We ran r²SCAN on PtIr4 (I4/m) and found that its second-order elastic constant C11 is 594 GPa, its second-order elastic constant C12 is 223 GPa, its second-order elastic constant C13 is 248 GPa, its second-order elastic constant C33 is 573 GPa, its second-order elastic constant C44 is 233 GPa and its second-order elastic constant C66 is 205 GPa. When C8H4K2O4 (P2_1/c) is calculated with r2SCAN+rVV10, the second-order elastic constant C46 is -1.8 GPa. When GaCo2 (I4/mmm) is calculated with r²SCAN, the second-order elastic constant C11 is 186 GPa, the second-order elastic constant C12 is 132 GPa, the second-order elastic constant C13 is 153 GPa, the second-order elastic constant C33 is 223 GPa, the second-order elastic constant C44 is 111 GPa and the second-order elastic constant C66 is 124 GPa. When CoSnB2O6 (R-3) is calculated with r2SCAN+U, the second-order elastic constant C15 is 10.9 GPa.